According to r2SCAN+D3(BJ)-ATM, the (110) AgAuScY surface (space group F-43m) (4.9 Å thick film) (remark: doubtful) has a density of electronic states g(E) within roughly 0.2 eV on either side of the Fermi level of 0.961 states/eV per atom.

At the BLYP level, the (001) surface of TaTi2O6 (space group P42/mnm) (4.5 Å film) shows an E_vac − E_CBM of 3.1 eV.

According to hybrid DFT (HSE06), InMn4Hf (space group F-43m) has a density of electronic states g(E) within roughly 0.4 eV on either side of the Fermi level of 0.468 states/eV per atom, a spin polarisation in the vicinity of the Fermi level of -43.15 % and a largest single-site spin moment (m_max) of 4.130 μ_B.

At the B1WC level, Sc2S2BrI (space group Pmm2) shows a calculated largest energy gap near the Fermi level of 2.699 eV and a calculated ε(lowest unoccupied) − ε(highest occupied) of 2.699 eV.

According to DFT (r2SCAN), a V_Pt× center in PtRh2 (space group Pnma) (24 atoms/cell) has a density of electronic states g(E) within roughly 0.4 eV on either side of the Fermi level of 1.495 states/eV per atom.

According to PBEsol+D3(BJ), AlGeS3 (space group P-31m) has a calculated bandgap of 1.7 eV.

At the r2SCAN+D3(BJ)-ATM level, Li substituting for Mg in Mg2Ga (space group P63/mmc) (1 in 36) shows a density of electronic states g(E) within roughly 0.4 eV on either side of the Fermi level of 0.377 states/eV per atom.

At the DFT-PBEsol level, the (100) SnInZn2Ba surface (space group P4/nmm) (9.3 Å thick film) shows a work function Φ of 3.6 eV.

According to DFT (r2SCAN), Mn4Sr2Si3Ge (space group Amm2) has a theoretical density of 4.604 g/cm3, a nearest-neighbor distance averaged over all atoms of 2.694 angstrom, a unit-cell parameter a of 6.069 angstrom, a unit-cell parameter b of 6.063 angstrom, a c of 10.82 angstrom and an average distance from Ge to its 4 nearest neighbors of 2.586 angstrom.

According to DFT (r2SCAN), Sb4CuNiC2S4 (space group Cm) has a density of electronic states g(E) within roughly 0.4 eV on either side of the Fermi level of 0.416 states/eV per atom.

At the DFT-PBEsol level, VRbN2 (space group Fd-3m) shows a calculated largest energy gap near the Fermi level of 0.563 eV and a calculated ε(lowest unoccupied) − ε(highest occupied) of 0.563 eV.

At the DFT (r2SCAN) level, CuIr4La2P3 (space group P-4m2) shows a unit-cell parameter a of 4.143 angstrom and a c of 9.887 angstrom.

At the hybrid DFT (HSE06) level, the (010) Y6SbTe3S2 surface (space group C2/m) (12.3 Å thick film) (remark: doubtful: it includes the strain energy of another functional's geometry) shows a γ_surf of 0.9 J/m².

At the DFT (r2SCAN) level, La9In3N2 (space group P-3m1) shows a unit-cell parameter a of 7.278 angstrom and a c of 8.921 angstrom.

According to DFT (r2SCAN), a V_Ga× center (site 4 of 5) in Ga5N2P3 (space group Cm) (30 atoms per supercell, pure elements as reference) has a formation energy of 4.0 eV.

At the hybrid DFT (HSE06) level, a V_Pb× center (site 2 of 4) in Sn2Pb4S3Se3 (space group Pmm2) (24 atoms per supercell, pure elements as reference) (remark: doubtful: it includes the strain energy of another functional's geometry) shows a formation energy of 1.7 eV.